Calculated properties

r2SCAN run on tetragonal Hf-Nb-Ru compound Hf5NbRu4(110) surface (P4/mmm, tetragonal), d_slab = 9.1 Å finished: E_vac − E_F = 4.33 eV
r2SCAN run on hexagonal zirconium iron antimonide ZrFeSb(11-20) surface (P63mc, hexagonal), d_slab = 10.8 Å finished: DOS within ~0.2 eV of E_F = 0.525 states/eV per atom, spin polarisation near the Fermi level = -2.81 %, maximum local spin moment = 2.830 μ_B
PBEsol run on trigonal Cu-In compound Cu3In2(0001) surface (P-3m1, trigonal), d_slab = 16.1 Å finished: E_vac − E_F = 4.19 eV
BEEF-vdW run on Sc3S4 (P-1), P substituting for S (4-fold site), 1 in 16 (remark: doubtful: it includes the strain energy of another functional's geometry) finished: substitution energy E_sub = 1.62 eV
r2SCAN+D3(BJ) run on AgAs2 (P21/c), (001) surface, 15.4 Å film (remark: doubtful: the gap is so narrow that the bands may be crossed or inverted) finished: calculated smallest direct gap = 0.426 eV
PBEsol run on tetragonal lead magnesium selenide Pb4MgSe5 (I4, tetragonal) finished: CBM effective mass = 0.18 m_e
TM run on hexagonal tin zinc telluride SnZnTe2 (P63mc, hexagonal) (remark: doubtful: it includes the strain energy of another functional's geometry) finished: ΔE_f = -0.20 eV atom⁻¹
Hartree-Fock run on rhombohedral FeRb2Se2O6 (R-3m, rhombohedral) finished: calculated highest occupied to lowest unoccupied eigenvalue gap = 13.06 eV
r2SCAN run on orthorhombic Fe-Ir-Zn compound FeIr3Zn2 (Cmmm, orthorhombic) finished: wavenumber of the lowest-lying optical phonon at the Brillouin zone centre (negative if imaginary) = 52.83 cm-1
r2SCAN run on monoclinic Al3In4P3As4 (Cm, monoclinic) finished: length of lattice vector a = 7.144 Å, b = 4.124 Å, c-axis length = 23.74 Å
PBEsol run on orthorhombic TaLaN2O (Pmc21, orthorhombic), lutetium-on-lanthanum substitution (8-fold site), 1 of 8 replaced finished: calculated largest gap near E_F = 1.107 eV, calculated highest occupied to lowest unoccupied eigenvalue gap = 1.107 eV; vs experiment: undoped TaLaN2O (perovskite): optical gap 2.0 eV (powder, 298 K, diffuse reflectance onset)
HSE06 run on Sr6SiSn2 (P31m), neutral Sr vacancy (11-fold site), 27-atom cell, from the pure elements (remark: doubtful: it includes the strain energy of another functional's geometry) finished: defect formation energy = 1.93 eV